Simulation summary

Cs1 Na2 S4 Ta1 (space group I-42m, tetragonal) was studied in DFT (PBEsol), where its energy of formation equals -1.2 eV/atom.
Within DFT-LDA, Br2 Cl2 Cs2 I2 Sn1 (space group Fmmm, orthorhombic) is found to have a mean electron mass of 0.59 m_e.
Cr2 Mo1 (10-10) (space group P6₃/mmc, hexagonal) (d_slab = 4.1 Å) was studied in DFT (r2SCAN), where its density of states within about 0.2 eV of the Fermi level equals 1.254 states/eV per atom.
A neutral As-on-Sb antisite in Al4P2AsSb (space group I-4) (40-atom cell, from the pure elements) was studied in hybrid DFT (HSE06) (remark: doubtful: it includes the strain energy of another functional's geometry), where its defect formation energy equals -0.9 eV.
Within r2SCAN+D3(BJ), a free-standing 2D crystal of Pt2 Se6 Sn1 (space group P-31m, trigonal) (layer count 2) is found to have an ionization energy of 5.9 eV.
Within HISS, Br1 K3 O1 (101) (space group P4/mbm, tetragonal) (d_slab = 10.6 Å) (remark: doubtful: it includes the strain energy of another functional's geometry) is found to have a surface energy of 0.3 J/m2.
A slab model of the (110) surface of Cd1 Li2 Sb1 (≈7-Å-thick layer) was studied in DFT (PBEsol), where its lattice constant a equals 4.737 Å, its lattice constant b equals 6.699 Å, its mean distance to the nearest neighbour equals 2.855 Å and its height between the outermost atoms equals 4.891 Å.
A La dopant on a Sr site in cubic SrFeO₃ (on 1 of 7 sublattice sites) was studied in r2SCAN+rVV10, where its density of states within about 0.4 eV of the Fermi level equals 0.183 states/eV per atom, its spin polarisation near the Fermi level equals 1.87 %, its net spin moment of the cell equals 27.8 μB and its largest spin moment on one atom equals 3.350 μB.
Within DFT (PBEsol), Al1 Y2 Zn2 (space group P4/mbm, tetragonal) is found to have a lowest optical phonon at the zone centre (negative if imaginary) of 73.42 cm⁻¹.
Within hybrid DFT (HSE06), an In dopant on a Ge site in thortveitite-type Sc₂Ge₂O₇ (space group C2/m, monoclinic) (on 1 of 6 sublattice sites) is found to have a substitution energy of 4.0 eV.
monoclinic ZnWO₄ was studied in sX-LDA, where its calculated widest gap near the Fermi level equals 4.211 eV and its calculated gap between filled and empty levels equals 4.211 eV.
Within PBEsol+SOC, Al5 Co2 Ir2 Ni1 (space group Cm, monoclinic) is found to have a net moment of 0.1 μB/atom.